[HSEsol] CTi3Tl in Pm-3m: theoretical electronic band gap = 0.00 eV
[DFT-LDA] CoMoNi2Si5 in Imm2: DOS near E_F (about ±0.2 eV) = 0.545 states/eV per atom
[r2SCAN meta-GGA] ordered Zr0.75Ti0.25FeH in Fmm2 (remark: doubtful: the cells may be in different spin or electronic states, so their differences needn't come from the stated change): compression modulus = 122 GPa
[HSE06 hybrid DFT] Sc2NiGa, (110) film, about 9 Å thick (on the ordered crystal's own axes), with Cu for the outermost Ni: DOS near E_F (about ±0.2 eV) = 0.606 states/eV per atom
[DFT-LDA] B6ScV2 in P6/mmm (remark: doubtful: it includes the strain energy of another functional's geometry): formation energy per atom = -0.86 eV atom⁻¹
[r2SCAN meta-GGA] Ti2Mn3Si in P63/mmc, (10-10) surface, 8.2 Å film (remark: doubtful): DOS near E_F (about ±0.2 eV) = 0.984 states/eV per atom, spin polarisation of the electronic states near the Fermi level = -17.08 %, max. atomic spin moment m_s = 3.839 μ_B
[optB88-vdW] AuIr2Si2 in I4/mmm, (101) face, 6.9 Å thick film (remark: doubtful: it includes the strain energy of another functional's geometry): surface energy σ = 2.23 J m⁻²
[PET-OMat-S (machine-learned potential)] MgNiSc2 in P4/mmm: V/N = 19.8 Å3/atom
[r2SCAN+rVV10] Hf2Pt2AlSb in Fdd2, neutral Hf vacancy, 24-atom cell, from the pure elements (remark: doubtful: it includes the strain energy of another functional's geometry): defect formation enthalpy ΔH_f = 4.68 eV
[HSE06+D3(BJ)] HfTiSnS6 in R3, sheet, 2 layers: electron effective mass = 0.51 m0
[r2SCAN meta-GGA] Cs2CuAuBr6 in I4/mmm: formation energy per atom = -1.20 eV atom⁻¹
[PET-MAD-S 1.6 (machine-learned potential)] Zr5AlC2 in P-6m2, Pb substituting for Al, 1 in 4: substitution energy E_sub = -0.27 eV
[HSE06 hybrid DFT] Dion–Jacobson BiCsNb2O7, neutral native oxygen interstitial (O_i), cell size N_atoms = 44: theoretical widest DOS gap near the Fermi level E_F = 3.781 eV, theoretical E_gap (HOMO-LUMO) = 3.781 eV
[GAM] ORb2S2Zn2 in C2/m, neutral sulfur vacancy defect (Vac_S), pure-element reservoirs, 28-atom supercell (remark: doubtful: it includes the strain energy of another functional's geometry): defect formation enthalpy ΔH_f = 3.00 eV
[WC] B2C2Y in I4/mcm, (101) face, 12.7 Å thick film (remark: doubtful: it includes the strain energy of another functional's geometry): surface energy σ = 2.02 J m⁻²
[r2SCAN+rVV10+SOC] La2PbI2 in R-3m: V/N = 40.3 Å3/atom
[r2SCAN meta-GGA] hexagonal GaO3Y in P63cm, substitutional lead on the gallium site (Pb_Ga), 1 in every 6 substituted: unit-cell edge length a = 6.118 Å, unit-cell parameter c = 11.85 Å, mean distance between the dopant and its 5 nearest neighbours = 2.268 Å, relative change in mean atomic volume = 4.210 %
[r2SCAN+SOC] BiPt2Sn in P-6m2, (11-20) face, 6.4 Å thick film: surface energy σ = 0.85 J m⁻²
[HSE06 hybrid DFT] AlCuSc2 in P4/mmm, neutral copper vacancy defect (Vac_Cu), pure-element reservoirs, 32-atom supercell (remark: doubtful: it includes the strain energy of another functional's geometry): defect formation enthalpy ΔH_f = 1.25 eV
[optB88-vdW] AgAuBaS2 in C2/m, neutral native barium interstitial (Ba_i), pure-element reservoirs, 30-atom supercell (remark: doubtful: it includes the strain energy of another functional's geometry): defect formation enthalpy ΔH_f = 0.07 eV
[r2SCAN+SOC] BaSrSi in Pnma, (100) surface, 16.8 Å film (remark: doubtful: it includes the strain energy of another functional's geometry): surface energy σ = 0.54 J m⁻²
[LAK] O3SbSr in C2/m (remark: doubtful: it includes the strain energy of another functional's geometry): formation energy per atom = -2.28 eV atom⁻¹
[r2SCAN meta-GGA] ordered In1.5Ga4.5Al6GeAs11 in Cm, widely separated impurity pair (remark: doubtful: the reference from which the result counts may be unsound): E_int of the pair (< 0 for attraction) = -0.617 eV
[SevenNet-0 (machine-learned potential)] Mo2TaW6 in Imm2: v_t (polycrystal) = 1.329 km s⁻¹, Debye temperature from elastic constants = 177.6 K